Calculations on As₃HgO₆Tl (R3) with HSE03 yield a cell volume per atom of 20.0 A^3/atom.